According to DFT-r2SCAN, Cr3B4 [Immm] (remark: without LO-TO splitting) has a highest zone-center phonon of 933 cm-1.
At the DFT-PBEsol level, TlLiNa2I4 [Cmmm] ((010)-plane biaxial strain: +1%, cell clamped out of plane) (remark: without LO-TO splitting) shows a highest zone-center phonon of 188 cm-1.
According to DFT-r2SCAN, scheelite calcium tungstate (-2% uniaxial deformation along [001]) (remark: without LO-TO splitting) has a highest zone-center phonon of 926 cm-1. Experiment gives unstrained CaWO4 (scheelite, I41/a) a highest zone-centre phonon of 912 cm⁻¹ (single crystal, Raman, Ag mode).
At the DFT-r2SCAN level, Al2NP [R3m] (remark: without LO-TO splitting) shows a highest zone-center phonon of 662 cm-1.
According to DFT-PBEsol, Ag2NaCsTe2 [P-3m1] (remark: without LO-TO splitting) has a highest zone-center phonon of 156 cm-1.
At the DFT-r2SCAN level, WMoNaCs3O8 [P3m1] (remark: without LO-TO splitting) shows a highest zone-center phonon of 940 cm-1.
According to r2SCAN+D3(BJ), ZrHfLa2N2O4 [C2] (remark: without LO-TO splitting) has a highest zone-center phonon of 835 cm-1.
At the SevenNet-l3i5 (machine-learned potential) level, Ru3WTi4 [I4/mmm] (remark: without LO-TO splitting) shows a highest zone-center phonon of 314 cm-1.